According to DFT-HSE06, Cr on W's site in free-standing monolayer 2H-WS2 (remark: may be a broken-symmetry spin state; such sites, shapes and spins missed their lab check) has a M_tot (spin only, q = +1) of 1 μ_B, a M_tot (spin only, q = 0) of 0.0 μ_B and a M_tot (spin only, q = -1) of 1 μ_B. At the DLPNO-CCSD(T)/CBS//B3LYP-D4 plus ωB97M-V/SMD solvation level, the aqueous reaction CH3C(O)OOH + GeH(OH)(SiH3)2 → CH3COOH + GeH(OH)(SiH3)(OSiH3) (undissociated molecules at 1 mol/L in pure water, no explicit solvent) (remark: checked against only a few measurements) shows a reaction free energy at 25 °C of -454.9 kJ/mol. At the DFT-r2SCAN level, an H atom (neighbours Zn at 1.61 Å (which has 3 O), In at 2.06 Å (4 O); nearest O at 2.35 and 2.45 Å) at interstitial H (charge -1; as H on metal; nearest metals Zn at 1.6 Å, In at 2.1 Å, Ga at 2.4 Å, Ga at 3.1 Å and Ga at 3.2 Å) in amorphous In-Ga-Zn oxide (In:Ga:Zn = 1:3:2) (remark: such values missed their lab check, which had only other elements; a learned potential made the glass; usually not the lowest form at this charge; includes a lasting rearrangement of the glass) shows a nuclear quadrupole coupling constant C_Q of ²H of 0.058 MHz and an asymmetry parameter of the nuclear quadrupole interaction of 0.52. At the HSE06 on r2SCAN+rVV10 geometries level, monolayer GeS (SnS type) (at -2% biaxial strain, relaxed from a polar start) (remark: not checked against measurements) shows a valence band edge E_v at the zone centre relative to the vacuum above the top surface of -5.475 eV and an E_CBM at Γ w.r.t. the vacuum above the top surface of -3.235 eV. According to CCSD(T)//PBE0-D3(BJ), the gas-phase reaction RuCp(allyl)(CO) + H2 → Ru(allyl)H(CO) + CpH (remark: not checked against measurements) has a molar enthalpy of reaction, Δ_rH_m, at 298 K of 254.6 kJ/mol. At the DFT-r2SCAN level, Ti-substituted InGaZnO4 (R3m, 25% of the Ga sublattice, 3.1×10²¹ cm⁻³) (crystal with Ga and Zn in separate layers, periodic array of neutral dopants, at the undoped r2SCAN lattice, site symmetry 3m) (remark: not checked against measurements) shows a mean bond distance between the titanium atom and its first neighbours of 1.922 angstrom, a distance from Ti to its closest neighboring atom of 1.885 angstrom, a d_max(Ti–NN) of 1.994 angstrom, a displacement of the Ti atom from its ideal lattice site of 0.00 angstrom, a total moment μ_tot per dopant of 0.31 μ_B and an average distance from the original host atom to its nearest neighbors before substitution of 1.932 angstrom. At the ωB97M-V/SMD//B3LYP-D4 level, aqueous Si(OH)2-Si on an edge of a ten-atom cage cut from silicon and capped with H, as on a (100) face (before any attack on the bond shown by the dash) shows a Wiberg index of the scissile Si–Si bond to the leaving group of 0.90, an IAO partial charge of the central Si of 1.12 e, an intrinsic atomic orbital (IAO) charge of the departing silicon of -0.06 e, a HOMO energy of -8.979 eV and a lowest unoccupied molecular orbital (LUMO) energy (state may be diffuse) of 0.361 eV. At the PBEsol on rescaled r2SCAN geometries level, a F_i center in orthorhombic nickel monosilicide (NiSi) in Pnma (another low site, F next to 1 Si and 3 Ni, 1.02 Å from the nearest ideal Si site) (remark: not checked against measurements) shows a relative energy (above r2SCAN's most stable site, which has F next to 1 Si and 2 Ni, host Si displaced off the lattice sites; without zero-point energy) of 0.15 eV. According to transition-state theory on CCSD(T)//PBE0-D3(BJ), the gas-phase reaction Sn(OEt)4 → SnH(OEt)3 + MeCHO (remark: not checked against measurements) has a common logarithm of the unimolecular rate coefficient in the high-pressure limit (s⁻¹), 200 °C of -8.9, a common logarithm of the unimolecular rate coefficient in the high-pressure limit (s⁻¹), 300 °C of -4.9 and a common logarithm of the unimolecular rate coefficient in the high-pressure limit (s⁻¹), 400 °C of -2.1. According to transition-state theory on rev-vdW-DF2//r2SCAN+rVV10, the reaction [C2H5O]* + Mo(NtBu)2(NMe2)2 → NMe2* + [C2H5O]Mo(NtBu)2(NMe2) (Mo(NtBu)2(NMe2)2 = bis(tert-butylimido)bis(dimethylamido)molybdenum) at a full inhibitor layer of ethanol (bound by EtOH + OH* → C2H5O* + H2O; 5.4 per nm²) on a-Al2O3 with a surface OH coverage of 7.2 per nm² (1.11 nm² cell, gas at 10 Pa) (remark: not checked against measurements; crowded by its periodic images; from a constrained structure, not a true saddle; in the adsorbed product the ligand only bridges to the surface; one patch of a glass that a learned potential made; the constraint may raise the top; the products lie above the transition state; the slab has a lower form; with estimated vibrations) has a log10(net TOF / s⁻¹) at 150 °C, without competing reactions of -21.9, a log10(net TOF / s⁻¹) at 250 °C, without competing reactions of -18.8 and a log10(net TOF / s⁻¹) at 350 °C, without competing reactions of -16.7. According to ωB97M(2)//PBE0-D3(BJ), the gas-phase reaction Pb(OtBu)4 → Pb(OH)(OtBu)3 + Me2C=CH2 (remark: not checked against measurements) has a molar enthalpy of reaction, Δ_rH_m, at 298 K of 77.4 kJ/mol. At the r2SCAN-D4//ωB97X-D3(BJ) level, the gas-phase dissociative ionization e⁻ + Mg(OH)(OtBu) → Mg(OtBu) + OH⁺ + 2 e⁻ (remark: not checked against measurements) shows a thermochemical threshold E_th(0 K) of 17.42 eV. According to r2SCAN+rVV10//rev-vdW-DF2, atomic O overlayer on Si-terminated TiSi2(111), Strukturbericht type C54 (1.36 nm² cell) (remark: not checked against measurements; the surface itself rearranges; lies above a mixture of thinner and denser layers in rev-vdW-DF2) has a mean formation energy per adsorbate at 2.2 per nm², against O2(g) of -3.66 eV, a mean formation energy per adsorbate at 4.4 per nm², against O2(g) of -3.74 eV, a mean formation energy per adsorbate at 6.6 per nm², against O2(g) of -3.87 eV, a mean formation energy per adsorbate at 8.8 per nm², against O2(g) of -3.81 eV, a mean formation energy per adsorbate at 11.0 per nm², against O2(g) of -3.79 eV and a mean formation energy per adsorbate at 13.2 per nm², against O2(g) of -3.92 eV. According to r2SCAN-D4//ωB97X-D3(BJ), the gas-phase dissociative electron attachment e⁻ + AsOI2 → AsI2⁻ + O (remark: not checked against measurements; a ground state's spin is unsure) has a thermochemical threshold E_th(0 K) of 1.73 eV. According to ωB97X-D3(BJ), gaseous ZnEt(NH2) (name: amido(ethyl)zinc) has a zero-point vibrational energy of 2.431 eV. At the r2SCAN-D4/SMD//B3LYP-D4 with no outer waters level, [Fe(H2O)6]^3+ + C2H2N3^- <=> [Fe(C2H3N3)(OH)(H2O)4]^2+ + H2O (aqueous) (ligand, in any protonation state: 1,2,3-triazole) (remark: the same calculation in ωB97M-V/SMD missed its lab check; the method's mean absolute error on like measurements is 8.8 log units) shows a base-10 logarithm of the binding constant K at 25 °C of 23.6. According to DFT-HSE06, an Al_Hf center in monoclinic hafnium dioxide (charge +1, spin 1, about C1 symmetry, nucleus: Al with 6 O at 1.84 to 2.10 Å, part of the defect, 2.1 Å from the atom with the most spin) (remark: a lower, rearranged state exists) has an aluminum-27 nuclear quadrupole coupling eQV_zz/h of 6.36 MHz, a nuclear quadrupole coupling asymmetry η of 0.38, a spin density integrated over the atom's Voronoi cell of -0.010 electrons, a l = 0 projected spin population in the atom's PAW sphere of -0.002 electrons, a PAW-sphere p spin population of the atom of -0.004 electrons and an integrated d spin density inside the atomic PAW sphere of -0.002 electrons. According to ωB97M-V//ωB97X-D3(BJ), the gas-phase dissociation MoCl4(OH)⁺ → MoCl4⁺ + OH (remark: not checked against measurements) has a ΔE of dissociation at 0 K of 2.14 eV. At the HSE06 on r2SCAN geometries level, an O atom (neighbours Ga at 1.83 Å (which has 3 O), Ga at 1.88 Å (5 O), In at 2.13 Å (5 O); 3.09 Å from the defect) at an O vacancy (charge +1; the missing O was bonded to 2 Ga and 1 Zn; nearest metals Ga at 1.8 Å, Zn at 2.0 Å, In at 2.5 Å, Ga at 3.0 Å and Zn at 3.2 Å) in amorphous In-Ga-Zn oxide (In:Ga:Zn = 2:3:1) (remark: not checked against measurements; a learned potential made the glass; it may ionize in a larger cell; this form is never the stable one in HSE06) shows a ¹⁷O isotropic hyperfine coupling constant of -62.4 MHz, a principal value of A(¹⁷O) with the smallest magnitude of -55.6 MHz, an intermediate-magnitude principal value of the ¹⁷O hyperfine tensor of -56.1 MHz and a ¹⁷O hyperfine coupling A_zz (largest-magnitude principal value) of -75.4 MHz. At the r2SCAN+rVV10 level, the 180° polarization domain wall on the (010) plane of orthorhombic Zr0.929Ce0.071O2 (space group No. 29, Pca2_1) (with the tetragonal pattern reversed and the polar layers in register, which is locally Pbca, one random arrangement of 168 sites) shows a single-domain lattice parameter a of 5.291 angstrom, a lattice constant b (of a single domain) of 5.092 Å and a single-domain lattice parameter c of 5.114 angstrom. According to scalar-relativistic r2SCAN, the Ne–Si pair (neutral atoms, isolated) (lowest electronic state found, spin-unrestricted) has a N_α − N_β at R = 1.4 Å of 2, a N_α − N_β at R = 1.5 Å of 2, a N_α − N_β at R = 1.6 Å of 2, a N_α − N_β at R = 1.8 Å of 2, a N_α − N_β at R = 2 Å of 2 and a N_α − N_β at R = 2.2 Å of 2. At the r2SCAN-D4//ωB97X-D3(BJ) level, the reaction InH2(AsH3)(g) + e⁻ → InH2⁻(g) + AsH3⁺(g) + e⁻ (remark: not checked against measurements) shows a thermochemical threshold E_th(0 K) of 8.70 eV. At the transition-state theory on r2SCAN+rVV10 level, the reaction Si-H* + MoCl5 → Si-Cl* + MoHCl4 on SiO2(101) in the α-cristobalite phase functionalized with Si-H groups at 4.9 nm⁻² (1.63 nm² cell, gas at 10 Pa) (remark: this method missed its lab check on sticking probabilities) shows an Arrhenius activation energy at 250 °C, relative to the adsorbed state of 0.78 eV, a log10 of the attempt frequency for reaction from the adsorbed state in s⁻¹ at 250 °C of 11.9, a lg(k/s⁻¹) for the reaction starting from the adsorbed state, 250 °C of 4.4, a log10 k_r (reverse reaction, k_r in s⁻¹) at 250 °C of 1.7 and a base-10 logarithm of the reactive sticking coefficient, 250 °C of -9.0. According to HSE06-D3(BJ) on r2SCAN+rVV10 geometries, a single boron atom on an unsupported h-BN monolayer missing one nitrogen atom (the relaxed defect's two sides differ, and one is called the upper, where it lands from above) has a theoretical E_LUMO − E_HOMO at Γ (71 sheet atoms per periodic cell) of 2.84 eV. According to ωB97M-V/SMD//B3LYP-D4, the first intermediate in the aqueous cleavage of the Si-N bond of Si(NH2)(OH)2-NHSiH3 (a cluster model of silicon nitride) by HF with H3O⁺ (3 further explicit waters, etchant at 1 mol/L, its parts already together, associative path; at this point: adduct) has a Wiberg bond index of the Si–N bond to the leaving group of 0.79, an IAO partial charge of the central Si of 1.85 e, an intrinsic atomic orbital (IAO) charge of the departing nitrogen of -1.18 e and a Wiberg bond order (WBO) of the new silicon–fluorine bond of 0.47. At the ωB97X-D3(BJ) level, the gas-phase reaction H2O + Si(NH2)4 → NH3 + Si(OH)(NH2)3 (second reactant: a molecular model of an amino group; surface modeled: silicon nitride) shows a ΔS‡ (298 K, 1 bar, singlet path, vs. separated reactants) of -146.3 J/(mol K) and a zero-point energy correction to the activation enthalpy from separated reactants (singlet pathway) of 4.0 kJ/mol. At the DFT-HSE06 level, Mg_Si–V_C in 4H-silicon carbide (4H polytype, charge +1, spin 1/2, on the hexagonal site of Si and the quasi-cubic site of C, about C1 symmetry, nucleus: Si with 4 C at 1.86 to 1.89 Å, 1.86 Å from the atom with the most spin) (remark: the isotropic part lacks core polarization) shows an A_iso(²⁹Si) of 26.6 MHz and a ²⁹Si anisotropic hyperfine parameter b (with A∥ = a + 2b) of -0.35 MHz. At the HISS level, ordinary oxygen site in the vicinity of the interface of amorphous HfO2 on amorphous InGaZn4O7 (2.0 Å into the amorphous InGaZn4O7 from interface 2, total charge +1, reaction: O-H → H on another O, sought towards the channel's middle) (remark: one path at one site in one model; the reactants have a lower arrangement; not checked against measurements) shows a ΔE‡ (forward) of 0.94 eV and an energy of the final state relative to the initial state of -0.30 eV. According to harmonic transition-state theory on optB88-vdW//rev-vdW-DF2, AlFI2* → AlFI* + I* on Al/Ni-terminated NiAl(110) (remark: the same calculation in rev-vdW-DF2 missed its lab check on barriers) has a log10 of the site-normalized backward rate constant in s⁻¹ at unit coverages, 300 °C of 10.8 and a log10 of the reaction probability per gas-surface collision at 300 °C of 0.0. At the scalar-relativistic r2SCAN level, the Al–W pair (neutral atoms, isolated) (lowest electronic state found, relative to the separate atoms) (remark: not checked against measurements) shows an interaction energy at a separation of 0.25 Å of 9069.5 eV, an interaction energy at a separation of 0.3 Å of 5757.3 eV, an interaction energy at a separation of 0.35 Å of 3845.7 eV, an interaction energy at a separation of 0.4 Å of 2675.6 eV, an interaction energy at a separation of 0.45 Å of 1910.6 eV and an interaction energy at a separation of 0.5 Å of 1383.6 eV. According to r2SCAN (VASP), Ir_Al at the (111) intrinsic stacking fault in cubic aluminum (Al) in Fm-3m (remark: this method missed its lab check; a relaxation didn't converge; the reference site may not be converged) has a change in fault energy per 1% of sites, estimated for a dilute random solid solution of 7.1 mJ/m². At the PBEsol + dilute-defect thermodynamics level, interstitial Pt in Pt2Si in I4/mmm (remark: not checked against measurements; may depend on the cell's size) shows an effective energy of formation of the defect at low temperature, stoichiometric crystal of 2.57 eV.